Calculated properties

In4AlPAs4 (I-4m2, tetragonal), (100) slab, 8.4 Å slab by HISS -> E_vac − E_CBM 3.71 eV
Rb2LiRhBr6 (P-3m1, trigonal), (11-20) slab, 7.3 Å slab by r2SCAN -> E_vac − E_CBM 4.11 eV
MgHgTe2 (I-42d, tetragonal), (110) slab, 6.8 Å slab by HISS -> E_vac − E_CBM 3.48 eV
Pb4SnS5 (I4/m, tetragonal), (100) slab, 18.6 Å slab by PBEsol (remark: doubtful: the cells may differ in a second way, such as a distortion that only some of them made, so their differences needn't come from the stated change) -> E_vac − E_CBM 3.78 eV
SrRuFeO6 (P312, trigonal), (11-20) slab, 7.6 Å slab by r2SCAN -> E_vac − E_CBM 5.77 eV
Pb7S2Se2Te3 (P-1), (100) surface, 8.9 Å film by r2SCAN -> E_vac − E_CBM 4.03 eV
MgMn2O8, isolated sheet by PBEsol -> E_vac − E_CBM 6.48 eV
HgGeSe (P2_1/m, monoclinic), (100) slab, 7.9 Å slab by PBEsol -> E_vac − E_CBM 4.07 eV
Si2CGe (Cm, monoclinic), (010) slab, 6.6 Å slab by PBEsol -> E_vac − E_CBM 4.46 eV
TlCO2H, slab cut parallel to the (001) plane, approx. thickness 9 Å, S instead of the outermost O by r2SCAN -> E_vac − E_CBM 3.57 eV
Ba4Bi2O (I4mm, tetragonal), (100) slab, 10.4 Å slab by r2SCAN -> E_vac − E_CBM 1.80 eV
KBaSb (F-43m), (110) surface, 8.6 Å film by LAK -> E_vac − E_CBM 2.36 eV
GaN, slab cut parallel to the (110) plane, approx. thickness 8 Å, Al instead of the outermost Ga by HSE06 (remark: doubtful) -> E_vac − E_CBM 4.12 eV
SrMn2F6 (P-31m, trigonal), (10-11) slab, 3.5 Å slab by r2SCAN -> E_vac − E_CBM 2.09 eV
HgZn4STe4 (Imm2, orthorhombic), (100) slab, 4.3 Å slab by r2SCAN -> E_vac − E_CBM 3.22 eV
anti-CdCl2-type Cs2O (R-3m), (11-20) surface, 12.4 Å film by PBEsol -> E_vac − E_CBM 1.34 eV; vs experiment: Cs2O (R-3m): electron affinity 0.6 eV
Sr2AsCl (R-3m, rhombohedral), (11-20) slab, 8.9 Å slab by HSE06 -> E_vac − E_CBM 2.32 eV
CdHg4S5 (Cm, monoclinic), (010) slab, 4.2 Å slab by PBEsol -> E_vac − E_CBM 4.25 eV
α-cristobalite SiO2, (001) slab, 8.8 Å slab by r2SCAN -> E_vac − E_CBM 4.02 eV; vs experiment: SiO2 (phase not stated): electron affinity 0.9 eV
InGa2Al2P5 (I-4m2, tetragonal), (100) slab, 5.9 Å slab by LDA -> E_vac − E_CBM 5.28 eV
Mo4Se7S (R3m, rhombohedral), isolated sheet, 2L by HSE06+D3 (remark: doubtful) -> E_vac − E_CBM 3.67 eV
NiBi2F8, isolated sheet by SCAN+rVV10 -> E_vac − E_CBM 5.09 eV
BaZrO3 (R-3c), (10-10) surface, 6.8 Å film by HSE06 -> E_vac − E_CBM 1.23 eV
TiWO5 (Cm), (010) surface, 9.4 Å film by r2SCAN -> E_vac − E_CBM 5.34 eV
ScCuOS (P4/nmm), (100) surface, 3.6 Å film by HSE06 -> E_vac − E_CBM 2.74 eV
Li2Ba2ZrS5 (C2/m, monoclinic), (010) slab, 8.0 Å slab by HISS+SOC -> E_vac − E_CBM 2.38 eV
In2TeSe (P-3m1, trigonal), isolated sheet, layer count 1 by HSEsol (remark: doubtful) -> E_vac − E_CBM 4.07 eV
Bi2SSe2 (Pnma, orthorhombic), (001) slab, 17.3 Å slab by HISS -> E_vac − E_CBM 4.19 eV
FeSbTe (P2_1/c, monoclinic), (001) slab, 17.6 Å slab by PBEsol -> E_vac − E_CBM 4.54 eV
SnP2O6F2 (P-3, trigonal), isolated sheet, layer count 1 by r2SCAN+D3(BJ) -> E_vac − E_CBM 3.41 eV
β2-Na2ThF6, (10-10) slab, 15.6 Å slab by OFR2 -> E_vac − E_CBM 1.10 eV
Te (P2_12_12_1, orthorhombic), (010) slab, 17.0 Å slab by HISS+SOC -> E_vac − E_CBM 4.28 eV; vs experiment: Te (P3121): electron affinity 4.6 eV